DFT results

When the (021) surface of V5Co in Cmmm is calculated with r²SCAN, the surface formation energy is 2.91 J/m^2.
We ran r²SCAN on the (111) face of Cs2LiBiF6 in Fm-3m, #225 (remark: perhaps lowered by a distortion) and found that its surface formation energy is 0.52 J/m^2.